Crystal; Space group; System; Theory; Volume [Å³/atom]
Ba5Te3SSe; Cm, monoclinic; -; HSE06; 40
Ti4CuZn; P4/mmm, tetragonal; -; PET-OMat-S (machine-learned potential); 16
Au2P2Se3S; P1, triclinic; -; HSE06+D3(BJ); 22
MgBeCd4Se2Te4; C2; +2% uniaxial strain along [010]; BEEF-vdW; 32